Li4OBr2 (I4/mmm), +1% biaxial strain in the (110) plane by LDA => effective mass of electrons 0.42 m0
AsOF (Cc), +1% biaxial strain in the (100) plane by PBEsol+D3(BJ) => effective mass of electrons 0.86 m0
SrRuO3 (P21/m) by r2SCAN (remark: doubtful) => effective mass of electrons 3.03 m0
Al2BaGa2O7 (P6_3/m), at 1.5 GPa by PBEsol => effective mass of electrons 0.36 m0
C6H18B3Cl6N3Pb3 (R3c) by HSE06+D3(BJ) => effective mass of electrons 1.03 m0
C4H12F4O2S2Pb2 (P-1), at 4.5 GPa by rVV10 (remark: doubtful) => effective mass of electrons 1.10 m0
Ga6Al2Se5S3 (P3m1) by r²SCAN+D3(BJ) => effective mass of electrons 0.67 m0
PbS2Sn (Amm2), +2% biaxial strain in the (001) plane, other dimensions held by TASK (remark: doubtful: the k-points may have missed a band edge, or a crossing of bands) => effective mass of electrons 0.24 m0
Ga2MgS2Se2 (C2) by r2SCAN => effective mass of electrons 0.21 m0
CH4 (I-43m), at 1.5 GPa by LDA => effective mass of electrons 0.63 m0
HfPtS6Zr (P3m1) by rev-vdW-DF2 => effective mass of electrons 0.59 m0
C2Cl3N (Cmc2_1), at 3 GPa by r²SCAN+D4 => effective mass of electrons 1.21 m0
MgCd2ZnTe4 (R3m) by PBEsol => effective mass of electrons 0.09 m0
O16SeSr2TeV4 (C2/m), +0.5% uniaxial strain along [100] by PBEsol => effective mass of electrons 1.15 m0
PtS (P4_2/mmc), -1.5% biaxial strain in the (001) plane by rSCAN => effective mass of electrons 1.08 m0
Ba3OP2Zn (P4/mmm), at 1.5 GPa by PBEsol (remark: doubtful: the gap is so narrow that the bands may be inverted) => effective mass of electrons 0.40 m0
AlAsInP (P3m1) by AM05 => effective mass of electrons 0.09 m0
HfMn2O9Pb3 (P-3m1) by r2SCAN (remark: doubtful) => effective mass of electrons 0.69 m0
As3Be2GePSn (P1) by HSE06 => effective mass of electrons 0.32 m0
BaSrZr2O6 (I-42m) by LDA => effective mass of electrons 0.71 m0
Ge3O8Sn5 (P4mm), +0.75% biaxial strain in the (001) plane by r2SCAN => effective mass of electrons 0.26 m0
AsGa5Sb4 (I-4) by TASK => effective mass of electrons 0.04 m0
H3O4P (Cm), at 4 GPa by r²SCAN+D3(BJ) => effective mass of electrons 0.48 m0
Na2O4Se (Cmcm), +0.75% uniaxial strain along [010] by PBEsol => effective mass of electrons 0.55 m0
AlAs2In5P4 (P3m1) by PBEsol (remark: doubtful: the gap is so narrow that the bands may be inverted) => effective mass of electrons 0.03 m0
ZnGaAlS4 (I-4), at 0.5 GPa by GLLB-SC => effective mass of electrons 0.30 m0
C12H28NiP2Se4 (P2_1/c), at 6 GPa by rVV10 (remark: doubtful) => effective mass of electrons 1.90 m0
10H-ZnS (P63mc), +0.75% shear strain between [11-20] and [1-100] by PBEsol => effective mass of electrons 0.17 m0; vs expt.: unstrained ZnS (hexagonal (C6v)): electron mass 0.28 m_e (single crystal)
cotunnite-type CdF2 by BLYP => effective mass of electrons 0.34 m0; vs expt.: CdF2 (Fm-3m): electron mass 0.4 m_e
AlAs3Ga3P (P3m1), +2% biaxial strain in the (10-10) plane by r2SCAN => effective mass of electrons 0.08 m0
C12H12F12 (P-1) by r²SCAN+rVV10 => effective mass of electrons 2.20 m0
Cu2O2Sr (I4_1/amd), +1% biaxial strain in the (100) plane by r2SCAN => effective mass of electrons 1.29 m0